First-principles data

| compound | symmetry | system | functional | remark | result | experimental value |
|---|---|---|---|---|---|---|
| Na₆SbBi | P6̄m2 | neutral point defect Liᵢ, 24-atom supercell, elemental reference states | SCAN | doubtful: it includes the strain energy of another functional's geometry | formation enthalpy 0.51 eV | - |
| CsPbBrCl₂ | P4/mmm | - | PBE | - | formation energy per atom -1.51 eV/atom | - |
| (100) SrPbZrTiO₆ surface | I4̄ | 5.7 Å thick layer | r2SCAN | - | surface energy σ 0.88 J m⁻² | - |
| NiZnSn₂ | - | slab model of the (101̄0) surface, ca. 7 Å thick, outermost tin exchanged for indium | PBEsol | - | electron work function 3.94 eV | - |
| (112̄0) BAlAsSb surface | P3m1 | 7.5 Å thick layer | PET-MAD-S 1.6 (machine-learned potential) | - | surface energy σ 0.20 J m⁻² | - |
| Co | Fm-3m | (001) surface, 8.8 Å film | vdW-DF-cx | doubtful: it includes the strain energy of another functional's geometry | surface energy σ 3.32 J m⁻² | Co (Fm-3m): mean surface energy 2.282 J/m² (high temperature, near melting point) |
| (110) rocksalt NaH surface | - | 3.4 Å thick layer | revPBE+D3 | - | ionization potential 4.38 eV | - |
| Ta₂NbWO₈ | Imm2 | - | PET-OMat-S (machine-learned potential) | - | atomic volume 12.3 Å³ per atom | - |
| (112̄0) ordered Ga₀.₅Al₀.₅N surface | R3̄m | 5.9 Å thick layer | LDA | - | electron affinity (EA) 4.83 eV | - |
| ordered W₀.₅Mo₀.₅S₂ | Cm | nanosheet, 2-layer slab | PBE+D3(BJ) | doubtful | ionization potential 5.29 eV | - |
| Al2NP | R3m | neutral P-on-Al antisite (4-fold site), 28-atom cell, from the pure elements | PBEsol | - | formation enthalpy 1.65 eV | - |
| CaSeO₃ | Pnma | - | PBE | - | lattice parameter a 6.516 Å; unit cell dimension b 8.498 Å; lattice parameter c 5.424 Å; calculated density 3.694 g/cm^3; ⟨dNN⟩ 1.866 Å; average distance between Se and its 3 nearest neighbours 1.741 Å | - |
| ZnSnAsSb | R3m | neutral point defect As_Sn, 28-atom supercell, elemental reference states | PBE+D3(BJ) | doubtful: it includes the strain energy of another functional's geometry | formation enthalpy 0.64 eV | - |
| Li | - | slab model of the (110) surface, ca. 11 Å thick, outermost lithium exchanged for magnesium | PBE | - | density of states within about 0.2 eV of the Fermi energy 0.540 states/eV per atom | - |
| (112̄0) V₂CO surface | R3̄m | 4.4 Å thick layer | LDA | - | ⟨dNN⟩ 1.956 Å; geometric slab thickness excluding atomic radii 3.028 Å; separation of the closest pair of atoms 1.922 Å | - |
| CoAuSi₂ | Pmn2₁ | - | PBE | - | density of states within about 0.4 eV of the Fermi energy 0.372 states/eV per atom | - |
| (100) rutile TiO₂ surface | - | 11.5 Å thick layer | rSCAN | - | calculated band-gap energy 2.41 eV | bulk TiO2 (rutile, P42/mnm): band gap 3.0 eV |
| Y2ScAlN4 | I4/mmm | - | PET-OMat-S+D3(BJ) (machine-learned potential) | - | isotropic shear modulus μ (Hill approximation) 136.4 GPa; E_VRH 324.9 GPa; highest Γ-point phonon frequency of the simulation cell 637.0 cm-1 | - |
| GeSi2C2Sn | I-4m2 | (100) surface, 7.0 Å film | r2SCAN | doubtful: it includes the strain energy of another functional's geometry | surface energy σ 1.42 J m⁻² | - |
| InGaAl2N4 | P2221 | - | PBE | - | lattice parameter a 4.606 Å; unit cell dimension b 9.141 Å; lattice parameter c 4.603 Å | - |
| (100) NaNO₂ surface | Imm2 | 7.1 Å thick layer | HSE06@PBE | - | electron affinity (EA) 2.45 eV | - |
| MgZn3S4 | P3m1 | (11-20) surface, 9.6 Å film | PBEsol | - | surface energy σ 0.49 J m⁻² | - |
| Mn₃Co₃SO₅ | P31m | - | PBEsol | not the ground state | calculated band-gap energy 0.00 eV | - |
| WSiC₂ | R3m | point defect In_Si, 1 of 7 replaced | PBEsol | - | density of states within about 0.4 eV of the Fermi energy 0.398 states/eV per atom | - |